Computed values

We ran DFT-HSE06 on the Zn-Be pair (Zn(Al)–Be(Al)) in wurtzite aluminum nitride in P63mc (most stable configuration of each charge state) (remark: the pair may not be bound; not checked against measurements) and found that its (-1/-2) charge transition level above the VBM at -1.5% hydrostatic volume change is 1.757 eV, its (-1/-2) charge transition level above the VBM at +1.5% hydrostatic volume change is 1.730 eV, its defect level E(-1/-2) − Ev, (001) biaxial strain of -2% is 1.866 eV, its defect level E(-1/-2) − Ev, (001) biaxial strain of +2% is 1.578 eV, its defect level E(-1/-2) − Ev in the most stable orientation, uniaxially stressed along [100] to -1% strain is 1.774 eV and its defect level E(-1/-2) − Ev in the most stable orientation, uniaxially stressed along [100] to +1% strain is 1.713 eV.